GGA-PBEsol predicts that monoclinic InPd2 (C2/m, No. 12) has an elastic Debye temperature of 291.4 K.
PET-OMat-S (machine-learned potential) predicts that tetragonal CuGaNSr (P4/nmm, No. 129) has a bulk modulus of 76 GPa.
In experiments on bulk HfO2 (phase not stated), the band gap is 5.8 eV. HSEsol+SOC predicts that the (100) facet of orthorhombic hafnium oxide (HfO2) (Pbcn, No. 60) (9.8 Å thick film) has a calculated band gap of 5.6 eV.
MACE-MPA-0 (machine-learned potential) gives a neutral W-on-Ti antisite in TiW2Mo4Al (R-3m) (32-atom cell, from the pure elements) a formation energy of 0.3 eV.
EAM (force field) gives tetragonal Cu4PdPt5 (P4/mmm, No. 123) (remark: without LO-TO splitting) a highest zone-center phonon of 235 cm⁻¹.
Experimentally, undoped Sb2Se3 (phase not stated) has a band gap of 1.2 eV (direct, approximate). HSE predicts that Br substituting for Se (site 3 of 3) in Sb2Se3 (P21/m) (1 in 24) (remark: doubtful: the cells may differ in a second way, such as a distortion that only some of them made, so their differences needn't come from the stated change) has a calculated widest gap near the Fermi level of 0.944 eV.
GGA-PBEsol predicts that tetragonal Cr12GaSn2 (I4/m, No. 87) has a transverse speed of sound in a polycrystal of 3.738 km/s and an elastic Debye temperature of 536.0 K.
HISS predicts that tetragonal Au4Sc5Zr (P4/mmm, No. 123) has a calculated band gap of 0.0 eV.
GGA-PBEsol gives P_As (5-fold site) in tetragonal As4Ca2Ni3 (P4mm, No. 99) (on 1 of 16 sublattice sites) a density of states within about 0.4 eV of the Fermi level of 0.546 states/eV per atom.
MACE-MPA-0 (machine-learned potential) predicts that monoclinic Ba4CaO6Sr (C2/m, No. 12) has a formation energy of -2.7 eV per atom.
rVV10 gives the (001) facet of monoclinic Bi3Se2Te2 (C2/m, No. 12) (14.8 Å thick film) a density of states within about 0.2 eV of the Fermi level of 0.382 states/eV per atom.
r²SCAN gives Ca4Ag2ZnGa (R-3m) a lattice constant a of 5.183 Å, a lattice constant c of 25.50 Å, a density of 4.292 g/cm³, a mean distance to the nearest neighbour of 3.165 Å and a shortest distance between two atoms of 3.159 Å.
PET-OMAD-S (machine-learned potential) gives monoclinic PtSe6Sn3Te6Zr2 (Cm, No. 8) (remark: doubtful: it includes the strain energy of another functional's geometry) a formation energy of -0.5 eV per atom.
HSEsol gives a neutral C interstitial in VPd6Sb (P4/mmm) (32-atom cell) a density of states within about 0.4 eV of the Fermi level of 0.361 states/eV per atom, a spin polarisation near the Fermi level of 23.45 %, a net spin moment of the cell of 7.587 μB and a largest spin moment on one atom of 2.013 μB.
PET-OMat-S (machine-learned potential) predicts that tetragonal CoHf3Rh2 (P4/mmm, No. 123) has a formation energy of -0.7 eV per atom.
PET-MAD-S 1.6 (machine-learned potential) gives Zr10Cu4InGa (Cmmm) (remark: doubtful: it relaxed to a cell whose proportions differ from the given one's by over 8%) a volume of 19 Å³ per atom.
r²SCAN+SOC gives the (110) facet of orthorhombic BiCuF2S (Cmcm, No. 63) (3.7 Å thick film) an electron affinity of 3.5 eV.
WC gives tetragonal CGe4Si5 (I-4, No. 82) (remark: doubtful: it includes the strain energy of another functional's geometry) a formation energy of 0.1 eV per atom.
HISS+SOC gives CaUO4 (R-3m) (remark: doubtful) a hole mass (harmonic mean over directions) of 2.211 m_e.
LDA predicts that V_O[0] (site 1 of 3) in a sheet of arsenic trioxide (As2O3) (supercell of 20 atoms) has an electron affinity of 2.7 eV.
MS2 predicts that the (100) facet of tetragonal CoGa3 (P4_2/mnm, No. 136) (12.4 Å thick film) has a work function of 4.6 eV.
GGA-PBEsol predicts that monoclinic Hg4Se6Si (Cc, No. 9) has a lattice constant a of 12.84 Å, a lattice constant b of 7.432 Å and a lattice constant c of 12.77 Å.
GGA-PBEsol gives the (10-10) facet of trigonal Pd7Rh2 (P-31m, No. 162) (4.1 Å thick film) a calculated band gap of 0.0 eV.
optB88-vdW predicts that Cd_In (4-fold site) in orthorhombic In3La2MgZn4 (C222, No. 21) (on 1 of 9 sublattice sites) (remark: doubtful: it includes the strain energy of another functional's geometry) has a substitution energy of 0.3 eV.
HSEsol gives a (110) thin film of AuGeLa2 (around 10 Å in thickness, indices relative to the ordered structure's axes, outermost La exchanged for Lu) a calculated band gap of 0.0 eV.
HISS predicts that monoclinic Bi2MnNiO6 (P2_1/c, No. 14) has a calculated widest gap near the Fermi level of 2.417 eV, a calculated gap between filled and empty levels of 2.417 eV and a largest spin moment on one atom of 2.898 μB.
PET-OMat-S (machine-learned potential) predicts that the (100) facet of tetragonal CoGe2RuSr (I-4m2, No. 119) (4.1 Å thick film) has a surface energy of 1.2 J/m².
HSE predicts that the (10-10) surface of HfZr2 (P6/mmm) (4.3 Å film) (remark: doubtful: it includes the strain energy of another functional's geometry) has a surface energy of 2.1 J/m².
HSE06+D3(BJ) predicts that Si substituting for Ga (site 2 of 4) in In4Ga4SeTe7 (Pm) (1 in 8) (remark: doubtful: it includes the strain energy of another functional's geometry) has a substitution energy of 1.9 eV.
HSE predicts that monoclinic Al5Ga2P2Sb6Si (Cm, No. 8) (middle impurity pair) (remark: doubtful: it includes the strain energy of another functional's geometry) has an interaction energy of the pair (negative for attraction) of -0.149 eV.
GGA-PBEsol predicts that the (110) surface of MnP-type WP (Pnma) (4.2 Å film) has a surface energy of 2.4 J/m².
r²SCAN gives the (001) surface of Sr2AlO4 (I4/mmm) (18.7 Å film) a work function of 4.2 eV.